Within DFT-r2SCAN, the (110) face of Sr5Cu2O8 (I4/mmm, no. 139) (terminated by half a plane of Sr over 4 O, from the bulk band edges) (remark: The ionisation energy lies outside the usual range, so it may be wrong) is found to have an IP of 1.31 eV.
Within DFT-r2SCAN, the (111) face of dicalcium stannate (Ca2SnO4) (Pbam, no. 55) (terminated by 2 O over CaO, from the bulk band edges) is found to have an IP of 5.54 eV.
The (10-10) face of La6MnSn2S14 (P3, no. 143) (terminated by S over S, La, SnS, S, La and S, from the bulk band edges) was studied in DFT-r2SCAN, where its IP equals 5.46 eV.
Within DFT-r2SCAN, the (21-30) face of Na2OsO4 (P-62m, no. 189) (terminated by O over Na (out of NaOs), O, O (out of NaO2), NaOs and O, from the bulk band edges) is found to have an IP of 4.59 eV.
The (111) surface of BiNbO4 (C2/c) (ending in O over O and BiO2, from the bulk band edges) was studied in DFT-r2SCAN, where its IP equals 7.47 eV.
The (001) face of AlPSe4 (P-42c, no. 112) (terminated by 2 Se over AlP, from the bulk band edges) was studied in DFT-HSE06, where its IP equals 6.21 eV.
The (101) face of SrMn2As2 (I4/mmm, no. 139) (terminated by As over Mn, from the bulk band edges) was studied in DFT-HSE06, where its IP equals 5.03 eV.
Within DFT-r2SCAN, the (100) face of InGaN2 (Pmc2_1, no. 26) (terminated by InN over GaN, from the bulk band edges) is found to have an IP of 4.98 eV.
Within DFT-r2SCAN, the (010) surface of CuBeGaSe3 (Cm) (ending in CuBeGaSe3 over CuBeGaSe3, from the bulk band edges) is found to have an IP of 4.84 eV.
The (001) face of CuAu-ordered Ga2AsP (terminated by half a plane of Ga over P, from the bulk band edges) was studied in DFT-HSE06, where its IP equals 5.15 eV.
Within r²SCAN+rVV10, the (001) surface of Ba2SnTe2S2 (P21/m) (ending in Ba over Te, from the bulk band edges) is found to have an IP of 3.63 eV.
The (101) face of Ba(NO3)Cl (Pnma, no. 62) (terminated by Cl over Ba, from the bulk band edges) was studied in DFT-r2SCAN, where its IP equals 7.54 eV.
The (11-1) surface of Ag2InGaTe2Se2 (C2) (ending in Te over In, from the bulk band edges) was studied in DFT-HSE06, where its IP equals 5.70 eV.
Within DFT-r2SCAN, the (21-34) face of ZrNb3O6 (R-3, no. 148) (terminated by Zr0.5Nb0.5O2 (out of ZrNb3O6) over Zr0.5Nb2.5O4 (out of ZrNb3O6) and ZrNb3O6, from the bulk band edges) is found to have an IP of 3.50 eV.
Within DFT-HSE06, the (11-1) face of Cu2ZnSiTeSe3 (Cm, no. 8) (terminated by half a plane of Zn over Se, from the bulk band edges) is found to have an IP of 5.51 eV.
The (10-1) face of Ge4Te3Se (P2/c, no. 13) (terminated by Ge4Te3Se over Ge4Te3Se, from the bulk band edges) was studied in DFT-HSE06, where its IP equals 4.22 eV.
The (2-1-13) face of octalithium plumbate (Li8PbO6) (R-3, no. 148) (terminated by Li over Li, Li and 2 O, from the bulk band edges) was studied in DFT-r2SCAN, where its IP equals 5.03 eV.
The (100) face of Zn4B6O12Se (I-43m, no. 217) (terminated by half a plane of B over 2 Zn, from the bulk band edges) was studied in DFT-r2SCAN, where its IP equals 7.76 eV.
The (110) face of Ca2CuF8 (C2/m, no. 12) (terminated by F over F and Ca, from the bulk band edges) was studied in DFT-r2SCAN (remark: The electron affinity lies outside the usual range, so it may be wrong), where its IP equals 8.50 eV.
Within DFT-HSE06, the (101) face of scheelite-type SrZnF4 (terminated by SrF over F, from the bulk band edges) is found to have an IP of 8.38 eV.
Within DFT-HSE06, the (001) surface of YMoN3 (C2/c) (ending in N over 2 N, from the bulk band edges) is found to have an IP of 6.54 eV.
Within DFT-r2SCAN, the (010) face of potassium plumbite (K2PbO2) (P-1, no. 2) (terminated by Pb over K, from the bulk band edges) is found to have an IP of 3.64 eV.
The (201) face of Sr3AlAs3 (Cmce, no. 64) (terminated by Sr over As, Sr, As, Al, Sr, As and Sr, from the bulk band edges) was studied in r²SCAN+rVV10, where its IP equals 3.48 eV.
The (001) surface of Sr2SnVO6 (P21/c) (ending in Sr2O2 over 2 O, from the bulk band edges) was studied in DFT-HSE06, where its IP equals 3.71 eV.
Within DFT-HSE06, the (0001) face of LiSrP (P6_3/mmc, no. 194) (terminated by half a plane of LiP over Sr, from the bulk band edges) is found to have an IP of 4.30 eV.
The (100) surface of SrCa(O2)2 (C2) (ending in O over half a plane of O and SrCa, from the bulk band edges) was studied in DFT-r2SCAN, where its IP equals 6.76 eV.
Within DFT-r2SCAN, the (011) face of Li3AuS2 (Ibam, no. 72) (terminated by half a plane of Li over S, from the bulk band edges) is found to have an IP of 5.23 eV.
Within DFT-r2SCAN, the (101) face of Ag2AlBSe4 (I-4, no. 82) (terminated by Se over B, from the bulk band edges) is found to have an IP of 5.90 eV.
Within DFT-HSE06, the (100) face of CaBiCuSe3 (P2_1/m, no. 11) (terminated by Cu over Se, from the bulk band edges) is found to have an IP of 5.05 eV.
Within DFT-HSE06, the (10-1) face of X1-lutetium monosilicate (terminated by O over O, O and Lu, from the bulk band edges) is found to have an IP of 7.78 eV.
The (10-11) face of Cu3VTe3Se (R3m, no. 160) (terminated by half a plane of Cu over 2 Te, from the bulk band edges) was studied in DFT-HSE06, where its IP equals 4.45 eV.
Within r²SCAN+rVV10, the (100) surface of BaFe2Se3 (Pm) (ending in Se over Ba, Se and 2 Fe, from the bulk band edges) is found to have an IP of 4.83 eV.